DFT results

Within DFT-PBEsol, a neutral Fe vacancy in FeCo2 (space group P4/mmm) (24-atom cell) is found to have an average DOS within approximately ±0.4 eV of the Fermi level of 0.973 states/eV per atom, a spin polarization near EF of -63.87 %, a total magnetic moment per cell of 46.14 Bohr magnetons and a highest spin moment of any atom of 2.722 Bohr magnetons.

ordered Pt2Al2.5In0.5 (space group Cm) was studied in DFT-r2SCAN, where its average DOS within approximately ±0.4 eV of the Fermi level equals 0.181 states/eV per atom and its mixing energy relative to Pt2In3 and Pt2Al3 in the P-3m1 structure equals 28.10 meV/atom.

C5CrTi2V2 (space group R3m) was studied in DFT-PBEsol (remark: doubtful: the cell's symmetry or starting geometry may have kept it from a lower structure), where its average DOS within approximately ±0.4 eV of the Fermi level equals 0.484 states/eV per atom, its highest spin moment of any atom equals 0.000 Bohr magnetons and its spin polarization near EF equals 0.81 %.

A Pt-for-Ag substitution (site 6 of 6) in Ag2Cu (space group P3m1) (1 in 24) was studied in HSEsol, where its average DOS within approximately ±0.4 eV of the Fermi level equals 0.220 states/eV per atom.

Within vdW-DF-C09, the neutral Nb vacancy (next to 4 C and 1 N) in CNNbTi (space group P-6m2) (36-atom cell) is found to have an average DOS within approximately ±0.4 eV of the Fermi level of 0.390 states/eV per atom.

A Sr-for-La substitution in BiCaCoLa2 (space group P2/m) (1 in 12) was studied in r2SCAN+SOC, where its average DOS within approximately ±0.4 eV of the Fermi level equals 0.549 states/eV per atom.

Ca2TiIr3 (space group P63/mmc) was studied in mTASK, where its average DOS within approximately ±0.4 eV of the Fermi level equals 0.600 states/eV per atom.

Within DFT (LDA), neutral interstitial N in Ge4LaNi6 (space group P-6m2) (33-atom cell) is found to have an average DOS within approximately ±0.4 eV of the Fermi level of 0.568 states/eV per atom.

Within rVV10, TaMo3Se6Te2 (space group P3m1) is found to have an average DOS within approximately ±0.4 eV of the Fermi level of 0.283 states/eV per atom, a spin polarization near EF of -1.11 % and a highest spin moment of any atom of 0.151 Bohr magnetons.

A Hg-for-Au substitution in AuMg5Zn2 (space group I4/mcm) (25% Hg) was studied in rVV10, where its average DOS within approximately ±0.4 eV of the Fermi level equals 0.331 states/eV per atom.

Within DFT-PBEsol, a Hg-for-Au substitution (next to 2 In, 4 Mg and 3 Y) in Au3InMg2Y3 (space group Cm) (1 in 9) is found to have an average DOS within approximately ±0.4 eV of the Fermi level of 0.628 states/eV per atom.

Within v2-sregTM, AlCZr3 (space group Cmcm) is found to have an average DOS within approximately ±0.4 eV of the Fermi level of 0.690 states/eV per atom.

Within DFT-r2SCAN, a neutral Ni-on-Sn antisite in Hf2Ni9Sn (space group P4/mmm) (48-atom cell) is found to have an average DOS within approximately ±0.4 eV of the Fermi level of 0.597 states/eV per atom, a spin polarization near EF of -19.10 %, a total magnetic moment per cell of 2.288 Bohr magnetons and a highest spin moment of any atom of 1.047 Bohr magnetons.

Within DFT (LDA), Hg substituting for Al (site 2 of 6) in AgCu3Al6 (space group P3m1) (1 in 18) is found to have an average DOS within approximately ±0.4 eV of the Fermi level of 0.298 states/eV per atom.

A neutral Sr-on-Mg antisite (next to 8 Mg, 2 Sr and 2 Zn) in Mg4SrZn (space group Pmma) (24-atom cell) was studied in DFT-HSE06, where its average DOS within approximately ±0.4 eV of the Fermi level equals 0.421 states/eV per atom.

ordered Mg0.5Cd1.5Cu3Si (space group P3m1) was studied in TM (remark: doubtful), where its average DOS within approximately ±0.4 eV of the Fermi level equals 0.220 states/eV per atom.

The neutral Al vacancy (site 5 of 6) in AgAl6Cu2Ni (space group Cm) (30-atom cell) was studied in DFT (LDA), where its average DOS within approximately ±0.4 eV of the Fermi level equals 0.230 states/eV per atom.

Within DFT-r2SCAN, HfTi3VN5 (space group R3m) (remark: doubtful: a missing or small moment may come from starting with too little spin, or none) is found to have an average DOS within approximately ±0.4 eV of the Fermi level of 0.476 states/eV per atom.

A neutral Mg-on-Ge antisite in YbMgGe (space group Pnma) (24-atom cell) was studied in LAK, where its average DOS within approximately ±0.4 eV of the Fermi level equals 0.258 states/eV per atom.

C3SiZr4 (space group P63/mmc) was studied in r2SCAN-L (remark: doubtful), where its average DOS within approximately ±0.4 eV of the Fermi level equals 0.216 states/eV per atom.

A Si-for-Ge substitution in ordered SrZnGe0.5Sn0.5 (space group P-6m2) (1 in 4) was studied in DFT-PBEsol, where its average DOS within approximately ±0.4 eV of the Fermi level equals 0.314 states/eV per atom.

Within DFT-HSE06, the neutral Hf vacancy (next to 2 Ga, 2 Hf and 10 Zn) in GaHf2Zn3 (space group Pmm2) (36-atom cell) is found to have an average DOS within approximately ±0.4 eV of the Fermi level of 0.355 states/eV per atom.

The neutral Sn vacancy (14-fold site) in Nb4Sn3 (space group I4/mmm) (35-atom cell) was studied in r2SCAN+SOC, where its average DOS within approximately ±0.4 eV of the Fermi level equals 0.595 states/eV per atom.

Within HSE03, a Mn-for-Mo substitution in ordered V3W0.5Mo0.5 (space group Amm2) (1 in 4) is found to have an average DOS within approximately ±0.4 eV of the Fermi level of 0.960 states/eV per atom.